First-principles data

r2SCAN+D3(BJ)-ATM+SOC gives monoclinic Ti₃CN₂ (P2₁/m) a near-Fermi-level density of states (DOS, window half-width ≈ 0.4 eV) of 0.347 states/eV per atom.
DFT (PBEsol) gives Ag substituting for Pd in HfPdCu (P4/nmm) (1 in 8) a near-Fermi-level density of states (DOS, window half-width ≈ 0.4 eV) of 0.333 states/eV per atom.
r2SCAN+rVV10 predicts that a neutral Zn vacancy defect (site 3 of 3) in orthorhombic Mn₂Zn₅Ga (Pbam) (32-atom supercell) has a near-Fermi-level density of states (DOS, window half-width ≈ 0.4 eV) of 0.406 states/eV per atom, a spin polarization near EF of -36.32 %, a net spin magnetisation per cell of 25.63 μ_B and a highest spin moment of any atom of 3.618 μ_B.
hybrid DFT (HSE06) predicts that LaPdHg (P31m) has a near-Fermi-level density of states (DOS, window half-width ≈ 0.4 eV) of 0.577 states/eV per atom.
DFT (r2SCAN) gives an In atom occupying a Mn lattice site in tetragonal MnGaGe (P4/nmm) (substituted fraction x = 1/8) a near-Fermi-level density of states (DOS, window half-width ≈ 0.4 eV) of 0.404 states/eV per atom, a spin polarization near EF of -23.65 %, a net spin magnetisation per cell of 22.45 μ_B and a highest spin moment of any atom of 3.519 μ_B.
hybrid DFT (HSE06) gives trigonal Ti₃VAl₂C₂ (P-3m1) a near-Fermi-level density of states (DOS, window half-width ≈ 0.4 eV) of 0.290 states/eV per atom, a Hill shear modulus of 132.0 GPa, a modulus of elasticity (Hill average) of 312.9 GPa, an elastic modulus C11 of 353.9 GPa, an elastic modulus C12 of 74.04 GPa and an elastic modulus C13 of 81.30 GPa.
r2SCAN+SOC predicts that Sr substituting for Ca (4-fold site) in Ca5Ga3 (Fmmm) (1 in 20) has a near-Fermi-level density of states (DOS, window half-width ≈ 0.4 eV) of 0.727 states/eV per atom.
rVV10 predicts that tetragonal Ca₂Pd₃AuSi₄ (P-4m2) has a near-Fermi-level density of states (DOS, window half-width ≈ 0.4 eV) of 0.480 states/eV per atom.
hybrid DFT (HSE06) predicts that neutral Pt on the Sn site in monoclinic Sc₂PtSn (P2₁/m) (32-atom supercell) has a near-Fermi-level density of states (DOS, window half-width ≈ 0.4 eV) of 0.327 states/eV per atom.
r2SCAN+rVV10 gives Co substituting for W in WAl5 (P6322) (25% Co) a near-Fermi-level density of states (DOS, window half-width ≈ 0.4 eV) of 0.309 states/eV per atom.
rev-vdW-DF2 predicts that a C atom occupying a P lattice site in rhombohedral SrGe₂P₂ (R-3m) (substituted fraction x = 1/14) has a near-Fermi-level density of states (DOS, window half-width ≈ 0.4 eV) of 0.112 states/eV per atom.
DFT-LDA gives Ca5Ge3 (I4/mcm) (remark: doubtful: the average over energy may be far from the value at the Fermi level itself, and can even change the other way) a near-Fermi-level density of states (DOS, window half-width ≈ 0.4 eV) of 0.522 states/eV per atom.